Calculated properties

Task: estimate the r²SCAN result for Al₃Pd₂Ru (P4/mmm).
Answer: mean Bader charge (Ru) -2.44 e, mean Bader charge (Pd) -1.70 e and mean Bader charge (Al) 1.95 e

Q: What does r²SCAN give for HfPd₇ (I4/mmm)?
A: The plasma frequency is 4.36 eV, the rms Fermi velocity is 4.07 ×10⁵ m/s, the resistivity times mean free path is 12.8 ×10⁻¹⁶ Ω m², the lowest plasma frequency is 3.44 eV, the highest plasma frequency is 4.75 eV and the resistivity times mean free path along best axis is 11.0 ×10⁻¹⁶ Ω m².

Task: estimate the r²SCAN result for BiIn₁₂Sn₃ (P4/mmm).
Answer: interband ε2 (0.5 eV) 148, interband ε2 (0.75 eV) 75, interband ε2 (1 eV) 57, interband ε2 (1.25 eV) 45, interband ε2 (1.5 eV) 34 and interband ε2 (2 eV) 22

Q: What does r2SCAN+rVV10 give for La4Bi2N2Se (C2/m)?
A: The mean Bader basin volume (La) is 24.3 Å³, the mean Bader basin volume (Bi) is 50.3 Å³, the mean Bader basin volume (N) is 17.2 Å³ and the mean Bader basin volume (Se) is 33.6 Å³.

Task: estimate the r2SCAN+rVV10 result for AuBa₄Cl₂Rh (P2/m).
Answer: field gradient Vzz (Rh) 2.06 ×10²¹ V/m² and field gradient's asymmetry (Rh) 0.71

Q: What does r²SCAN give for Eu₃Ge₅ (Cmcm)?
A: The magnetisation is 0.43 T and the spin polarisation at Fermi level is 8 %.

Q: What does HSE06 give for SiBCNH₃Cl₅ (P2₁/m)?
A: The calculated least direct gap is 6.49 eV and the calculated band gap with spin-orbit coupling is 6.28 eV.

Task: estimate the r²SCAN result for InLa₂O₆Sc (P2₁/c).
Answer: electron mass (along b) 1.7 m_e, electron mass (at 6° from c) 2.3 m_e and electron mass (at 6° from the normal to the bc plane) 4.9 m_e

Task: estimate the r²SCAN result for SSeY (P2₁/c).
Answer: states at the Fermi level per eV per atom of its element (Y 4d) 0.058, states at the Fermi level per eV per atom of its element (Se 4p) 0.10 and states at the Fermi level per eV per atom of its element (S 3p) 0.004

Task: estimate the r²SCAN result for Pd₃Pt₄Sb (I4/mmm).
Answer: mean Bader basin volume (Pd) 14.4 Å³, mean Bader basin volume (Pt) 16.9 Å³ and mean Bader basin volume (Sb) 14.9 Å³

Task: estimate the r2SCAN+U result for F₄InV (C2/c).
Answer: field gradient Vzz (In) -5.34 ×10²¹ V/m², field gradient's asymmetry (In) 0.23, quadrupole coupling size (In) 99.8 MHz, highest NQR line (In) 16.6 MHz, field gradient Vzz (V) -7.79 ×10²¹ V/m² and field gradient's asymmetry (V) 0.52

Q: What does r²SCAN give for LaNi2Zn (R-3m)?
A: The colour CIELAB (L*) is 81, the colour CIELAB (a*) is -3, the colour CIELAB (b*) is 6 and the colour CIELAB (C*) is 7.

Q: What does r²SCAN give for Ag₂Cl₆LiSb (R3)?
A: The electron density of states mass is 2.4 m_e, the effective density of conduction states at 300 K is 9.3e+19 per cm³, the distance to the next conduction band is 0.13 eV, the hole mass is 5.1 m_e, the hole density of states mass is 13 m_e and the effective density of valence states at 300 K is 1.2e+21 per cm³.

Q: What does r²SCAN give for Fr2AmO2F4 (C2/m)?
A: The nearest neighbours (Am–O) is 1.76 Å, the nearest neighbours (Am–F) is 2.21 Å and the nearest neighbours (Fr–F) is 3.13 Å.

Task: estimate the r²SCAN result for Sr3Pt2Sn7 (Cmmm).
Answer: wavelength (dip in reflectance) 450 nm and reflectance (dip in reflectance) 45 %

Q: What does r2SCAN+rVV10 give for Cl₆KLiPt (P312)?
A: The distance to the next valence band is 0.03 eV.